We ran rev-vdW-DF2 on AlClF2(ads) on Al3Ta(110) with Al termination and found that its minimum bond length from adsorbed-species aluminum to surface tantalum is 2.74 Å, its shortest bond from adsorbate Al to surface Al is 2.82 Å, its minimum bond length from adsorbed-species fluorine to surface aluminum is 1.92 Å, its Al–Cl bond length in the adsorbate is 2.14 Å and its Al–F bond length in the adsorbate is 1.83 Å.